PBEsol run on Bi2 Mn1 O9 Pb3 [P-3m1] finished: total magnetic moment per atom = 0.21 μB per atom
r2SCAN+rVV10 run on Nb2MoReS8 [P3m1] finished: total magnetic moment per atom = 0.18 μB per atom
r2SCAN run on Au5 Co1 Fe3 Ni1 [Pm], on the lattice of Fe3Pt5CoNi finished: total magnetic moment per atom = 1.17 μB per atom
PBEsol run on CsTmO2 [R-3m], on the lattice of RbTmO2 finished: total magnetic moment per atom = 0.50 μB per atom
LDA run on Co4 Fe3 Ni1 [P-4m2], at 12 GPa (remark: doubtful) finished: total magnetic moment per atom = 0.50 μB per atom
optB88-vdW run on Hf1 Nb1 S6 V1 [R3] finished: total magnetic moment per atom = 0.18 μB per atom
PBEsol run on Ag1 Ca1 Fe1 Si2 [I-4m2] (remark: not the ground state) finished: total magnetic moment per atom = 0.39 μB per atom
LDA run on O [R-3m], at 1.5 GPa finished: total magnetic moment per atom = 0.98 μB per atom
HSE06 run on Fe5Co2Ni [R3m], +1.2% biaxial strain in the (0001) plane finished: total magnetic moment per atom = 2.47 μB per atom
HSE06 run on Fe2 Ru1 S9 Sr3 [P-3m1] (remark: doubtful) finished: total magnetic moment per atom = 0.46 μB per atom
r2SCAN+SOC run on Fe1 Ni1 Pt2 [P4/mmm] finished: total magnetic moment per atom = 1.27 μB per atom
r2SCAN+rVV10 run on Fe2O [P-3m1] finished: total magnetic moment per atom = 2.27 μB per atom